Simulation summary

crystal  symmetry  case  theory  result
PdCuIn  P3m1  on the lattice of AgCuIn  PBE  density of states within about 0.2 eV of the Fermi energy 0.403 states/eV per atom; mean Fermi velocity ⟨v_F⟩ 7.896 10⁵ m/s
TiAs  F-43m  -  r2SCAN  density of states within about 0.2 eV of the Fermi energy 0.887 states/eV per atom; mean Fermi velocity ⟨v_F⟩ 3.102 10⁵ m/s; shear modulus (VRH average) 6.95 GPa; polycrystalline Young's modulus (Hill) 20.27 GPa; ΔE relative to P63/mmc 617.7 meV atom⁻¹; polycrystalline Poisson's ratio ν (Hill average) 0.458
CdHf2P2  #99  under an applied pressure of 10 GPa  r2SCAN  density of states within about 0.2 eV of the Fermi energy 0.467 states/eV per atom
Cu2TiSc  #123  (001)-plane biaxial strain: -2.4%  PBEsol  density of states within about 0.2 eV of the Fermi energy 1.113 states/eV per atom; mean Fermi velocity ⟨v_F⟩ 2.407 10⁵ m/s; spin polarization near the Fermi level 15.75 %; largest atomic spin magnetic moment 0.358 Bohr magnetons; energy relative to the unstrained structure 8.675 meV atom⁻¹; mean in-plane stress (negative in compression) -3.545 GPa
MnCoPd3Ni3  P-4m2  -3% biaxial strain in the (001) plane, other dimensions held  PBE  density of states within about 0.2 eV of the Fermi energy 1.062 states/eV per atom; spin polarization near the Fermi level -63.06 %; largest atomic spin magnetic moment 3.693 Bohr magnetons; energy relative to the unstrained structure 30.38 meV atom⁻¹; mean in-plane stress (negative in compression) -13.23 GPa
CrNaN2  #122  (001) biaxial strain, ε_∥ = +1.6%, ε_⊥ = 0  PBE  density of states within about 0.2 eV of the Fermi energy 0.384 states/eV per atom; spin polarization near the Fermi level 52.52 %; largest atomic spin magnetic moment 1.059 Bohr magnetons; energy relative to the unstrained structure 3.009 meV atom⁻¹; mean in-plane stress (negative in compression) 2.344 GPa
Co6MoW  #187  under an applied pressure of 2.5 GPa  PW91  density of states within about 0.2 eV of the Fermi energy 0.728 states/eV per atom; spin polarization near the Fermi level -6.28 %; largest atomic spin magnetic moment 0.317 Bohr magnetons
Sn2InCuO6  #25  -  PBEsol  density of states within about 0.2 eV of the Fermi energy 0.209 states/eV per atom; spin polarization near the Fermi level -74.07 %; largest atomic spin magnetic moment 0.169 Bohr magnetons